Computed values

RPBE run on ullmannite-type PdSbS (P213), (100) surface finished: surface energy = 0.27 J/m^2
r²SCAN+rVV10 run on (01-12)-oriented trigonal CdSrSbH surface (P3m1, no. 156) finished: surface energy = 0.70 J/m^2
r²SCAN+rVV10 run on (10-14)-oriented rhombohedral BiSnZnAs surface (R3m, no. 160) finished: surface energy = 0.47 J/m^2
LDA run on (100)-oriented orthorhombic Zr3Y2Ge4 surface (Pnma, no. 62) finished: surface energy = 1.76 J/m^2
r2SCAN run on (111)-oriented cubic AlW surface (Fd-3m, no. 227) finished: surface energy = 2.28 J/m^2
r2SCAN run on (12-32)-oriented rhombohedral InB3O6 surface (R3, no. 146) finished: surface energy = 0.74 J/m^2
r²SCAN+rVV10 run on monoclinic HfO2 (P21/c), (11-1) surface finished: surface energy = 1.49 J/m^2
r2SCAN run on Cs16Hg8I7Br24Cl (Cm), (22-1) surface finished: surface energy = 0.09 J/m^2
r²SCAN+rVV10 run on (112)-oriented monoclinic MgCl6 surface (C2/m, no. 12) finished: surface energy = 0.24 J/m^2
r2SCAN run on (11-22)-oriented hexagonal Zr5Si3N surface (P63/mcm, no. 193) finished: surface energy = 1.89 J/m^2
r2SCAN run on ZnTiTa2O8 (P2), (021) surface finished: surface energy = 1.28 J/m^2
r2SCAN run on (021)-oriented triclinic ordered Cd0.125Zn1.875SiO5 surface (P1, no. 1) finished: surface energy = 0.70 J/m^2
r²SCAN+rVV10 run on InSn6Te8 (R-3), (10-14) surface finished: surface energy = 0.28 J/m^2
r2SCAN run on (0001)-oriented rhombohedral Sr3As2O8 surface (R-3m, no. 166) finished: surface energy = 0.69 J/m^2
r²SCAN+rVV10 run on (110)-oriented monoclinic BiO2 surface (C2/c, no. 15) finished: surface energy = 0.85 J/m^2
r2SCAN run on LiGeTaO5 (C2/c), (001) surface finished: surface energy = 1.16 J/m^2
r²SCAN+U run on (120)-oriented orthorhombic perovskite MnCaO3 surface finished: surface energy = 1.57 J/m^2
r2SCAN run on (001)-oriented tetragonal Al6HfLi surface (P4/mmm, no. 123) finished: surface energy = 0.99 J/m^2
r2SCAN run on (110)-oriented zincblende ZnSe surface finished: surface energy = 0.42 J/m^2; vs experiment: surface energy 0.6 J/m² ((110) face, fracture energy, fracture experiments)
r²SCAN+rVV10 run on (110)-oriented monoclinic Ga2CdCl8 surface (Pc, no. 7) (remark: perhaps lowered by a distortion) finished: surface energy = 0.19 J/m^2
r2SCAN run on (10-10)-oriented 2H-SiC surface finished: surface energy = 2.60 J/m^2; vs experiment: SiC (phase not stated): mean surface energy 2.8 J/m² (ceramic)
r2SCAN run on (010)-oriented orthorhombic ZnBa4O surface (Cmcm, no. 63) finished: surface energy = 0.35 J/m^2
r2SCAN run on (31-1)-oriented monoclinic Cu5Si2 surface (C2/m, no. 12) finished: surface energy = 1.08 J/m^2
r²SCAN+rVV10 run on (113)-oriented tetragonal LaRbSe4 surface (P4/nbm, no. 125) finished: surface energy = 0.49 J/m^2